According to transition-state theory on optB88-vdW//r2SCAN+rVV10, aniline adsorbed on Ru(0001) with a (2×2) overlayer of 0.25 ML O in hcp hollow sites (1.01 nm² surface unit cell, gas-phase pressure of 10 Pa) (remark: not checked against measurements) has a lg θ_eq for molecular adsorption at 250 °C, with no reactions considered of 0.0. At the transition-state theory on ωB97M-V//r2SCAN+rVV10 level, TiCl4 adsorbed on a full inhibitor layer of acetic acid (bound by AcOH + OH* → C2H3O2* + H2O; 3.4 per nm²), less one molecule per cell, on amorphous SiO2 with 4.1 OH per nm² (1.45 nm² cell, gas at 10 Pa) (remark: not checked against measurements; one patch of a glass that a learned potential made; the slab has a lower form; with estimated vibrations) shows a lg θ_eq for molecular adsorption at 250 °C, with no reactions considered of -4.2. According to transition-state theory on r2SCAN+rVV10, tetrakis(dimethylamido)zirconium adsorbed on a full inhibitor layer of acetic acid (bound by AcOH → C2H3O2* + ½ H2; 7.4 per nm²), less one molecule per cell, on clean tungsten (110) surface (1.48 nm² surface unit cell, gas-phase pressure of 10 Pa) (remark: not checked against measurements; with estimated vibrations) has a lg θ_eq for molecular adsorption at 250 °C, with no reactions considered of -10.5. According to transition-state theory on HSE06-D3(BJ)//r2SCAN+rVV10, tricarbonyl(1,3-cyclohexadiene)ruthenium adsorbed on a full inhibitor layer of acetic acid (bound by AcOH + NH2* → C2H3O2* + NH3; 4.3 per nm²), less one molecule per cell, on amorphous Si3N4 with 4.3 NH2 and 4.3 NH per 100 Å² of surface (1.16 nm² surface unit cell, gas-phase pressure of 10 Pa) (remark: not checked against measurements; one patch of a glass that a learned potential made; the slab has a lower form; with estimated vibrations) has a lg θ_eq for molecular adsorption at 250 °C, with no reactions considered of -7.7. At the transition-state theory on rev-vdW-DF2//r2SCAN+rVV10 level, tricarbonyl(trimethylenemethane)ruthenium adsorbed on a full inhibitor layer of trimethoxy(propyl)silane (bound by Si(nPr)(OMe)3 → SiC5H13O2* + CH2O* + ½ H2; 2.0 per nm²), less one molecule per cell, on bare Mo(110) (1.54 nm² cell, gas at 10 Pa) (remark: not checked against measurements; the adsorbed molecule has taken so much charge that it has all but reacted; with estimated vibrations) shows a lg θ_eq for molecular adsorption at 250 °C, with no reactions considered of 0.0. According to transition-state theory on optB88-vdW//r2SCAN+rVV10, MoCl5 adsorbed on a full inhibitor layer of butyl(dimethylamino)dimethylsilane (bound by SiMe2(nBu)(NMe2) + H* → SiC6H15* + C2H7N; 2.7 per nm²) on a-Al2O3 (7.2 OH/nm²) (1.11 nm² surface unit cell, gas-phase pressure of 10 Pa) (remark: not checked against measurements; one patch of a glass that a learned potential made; the slab has a lower form; with estimated vibrations) has a lg θ_eq for molecular adsorption at 400 °C, with no reactions considered of -7.3. According to transition-state theory on optB88-vdW//r2SCAN+rVV10, Mo(CO)6 adsorbed on TiN(111), with a full layer of O in the places of the next N, and H on one O in three (0.93 nm² cell, gas at 10 Pa) (remark: not checked against measurements) has a lg θ_eq for molecular adsorption at 250 °C, with no reactions considered of -8.0.